{"formula": "manganese at the (11-23)[1-100] symmetric tilt grain boundary in hcp ruthenium", "case": "substitutional at the most open Ru site, one solute per 0.83 nm²", "xc": "r²SCAN", "remark": "this method missed its lab check", "dopant or impurity segregation energy, bulk Ru substitutional site as zero (negative if trapped) [eV]": -0.63}